DFT results

PBEsol+DMFT gives LiMnAu₄Zn₂ [#123] (at the lattice parameters of MnFeAu₄Zn₂) a largest persistent d-electron local moment in the paramagnet of 3.750 μ_B and a max. instantaneous d moment of 3.844 μ_B.
PBEsol+DMFT gives Fe2ZnGa [I4/mmm] a largest persistent d-electron local moment in the paramagnet of 1.864 μ_B and a max. instantaneous d moment of 2.352 μ_B.
PBEsol+DMFT predicts that Y4CuO7 [C2/m] (remark: doubtful: the run may have ended in a false, metastable or unconverged electronic or spin state) has a largest persistent d-electron local moment in the paramagnet of 0.213 μ_B, a max. instantaneous d moment of 0.797 μ_B and a quasi-particle mass in units of the bare band mass of 2.025.
PBEsol+DMFT predicts that HfNb₂Cr₂N₅ [#44] has a largest persistent d-electron local moment in the paramagnet of 2.057 μ_B and a max. instantaneous d moment of 2.571 μ_B.
PBEsol+DMFT predicts that TaCoNi [#63] has a largest persistent d-electron local moment in the paramagnet of 0.091 μ_B, a max. instantaneous d moment of 1.424 μ_B and a quasi-particle mass in units of the bare band mass of 1.270.
PBEsol+DMFT predicts that Mn₂FeAl₂B₂ [#65] has a largest persistent d-electron local moment in the paramagnet of 0.361 μ_B, a max. instantaneous d moment of 1.886 μ_B and a quasi-particle mass in units of the bare band mass of 1.510.
PBEsol+DMFT predicts that CaMn2O5 [Pmmn] (+2% uniaxial strain along [001]) has a largest persistent d-electron local moment in the paramagnet of 2.877 μ_B and a max. instantaneous d moment of 3.090 μ_B.
PBEsol+DMFT gives CoPt₂Pd₂ [#139] (at 10 GPa) a largest persistent d-electron local moment in the paramagnet of 1.204 μ_B, a max. instantaneous d moment of 1.768 μ_B and a quasi-particle mass in units of the bare band mass of 1.900.
PBEsol+DMFT predicts that CrNi3As2 [Ibam] (on the lattice of CrPd3As2) has a largest persistent d-electron local moment in the paramagnet of 3.843 μ_B and a max. instantaneous d moment of 4.021 μ_B.
PBEsol+DMFT gives Ti₅Nb₄Al [#123] a largest persistent d-electron local moment in the paramagnet of 0.316 μ_B, a max. instantaneous d moment of 1.794 μ_B and a quasi-particle mass in units of the bare band mass of 1.195.
PBEsol+DMFT gives MnVPt₆Ni [#42] a largest persistent d-electron local moment in the paramagnet of 3.566 μ_B and a max. instantaneous d moment of 3.736 μ_B.
PBEsol+DMFT gives FeCo₂Ni [#10] a largest persistent d-electron local moment in the paramagnet of 1.980 μ_B and a max. instantaneous d moment of 2.450 μ_B.
PBEsol+DMFT predicts that 1T''-VTe₂ [#12] has a largest persistent d-electron local moment in the paramagnet of 0.901 μ_B, a max. instantaneous d moment of 2.113 μ_B and a quasi-particle mass in units of the bare band mass of 1.651.
PBEsol+DMFT gives VB₄ [#71] a largest persistent d-electron local moment in the paramagnet of 0.187 μ_B, a max. instantaneous d moment of 1.756 μ_B and a quasi-particle mass in units of the bare band mass of 1.199.
PBEsol+DMFT gives W₂CoAl₃ [#166] ((0001)-plane biaxial strain: -3%) a largest persistent d-electron local moment in the paramagnet of 0.068 μ_B, a max. instantaneous d moment of 1.338 μ_B and a quasi-particle mass in units of the bare band mass of 1.137.
PBEsol+DMFT gives Zr₄RuAu [#123] a largest persistent d-electron local moment in the paramagnet of 0.066 μ_B, a max. instantaneous d moment of 1.471 μ_B and a quasi-particle mass in units of the bare band mass of 1.026.
PBEsol+DMFT gives LaMnNP [P4/nmm] (+3% biaxial strain in the (001) plane, other dimensions held) a largest persistent d-electron local moment in the paramagnet of 1.094 μ_B, a max. instantaneous d moment of 2.162 μ_B and a quasi-particle mass in units of the bare band mass of 2.422.
PBEsol+DMFT predicts that Co₃Ag₄Cu [#10] has a largest persistent d-electron local moment in the paramagnet of 1.679 μ_B and a max. instantaneous d moment of 1.875 μ_B.
PBEsol+DMFT predicts that VN₂S₆ [#146] has a largest persistent d-electron local moment in the paramagnet of 0.155 μ_B, a max. instantaneous d moment of 1.786 μ_B and a quasi-particle mass in units of the bare band mass of 1.067.
PBEsol+DMFT gives NiNb₂S₄Se₂ [#12] (+3.6% [001]/[010] shear strain) a largest persistent d-electron local moment in the paramagnet of 0.081 μ_B, a max. instantaneous d moment of 1.655 μ_B and a quasi-particle mass in units of the bare band mass of 1.088.
PBEsol+DMFT gives CoPS [#14] a largest persistent d-electron local moment in the paramagnet of 0.004 μ_B and a max. instantaneous d moment of 1.300 μ_B.
PBEsol+DMFT gives Ti3RuCoCu [I4/mmm] (+1.5% biaxial strain in the (001) plane) a largest persistent d-electron local moment in the paramagnet of 0.563 μ_B, a max. instantaneous d moment of 1.636 μ_B and a quasi-particle mass in units of the bare band mass of 1.483.
PBEsol+DMFT predicts that Hf2FeCo6 [C2/m] (+2% biaxial strain in the (010) plane) has a largest persistent d-electron local moment in the paramagnet of 1.244 μ_B, a max. instantaneous d moment of 2.066 μ_B and a quasi-particle mass in units of the bare band mass of 2.011.
PBEsol+DMFT predicts that PbFe₂ZrO₆ [#155] has a largest persistent d-electron local moment in the paramagnet of 4.672 μ_B and a max. instantaneous d moment of 4.702 μ_B.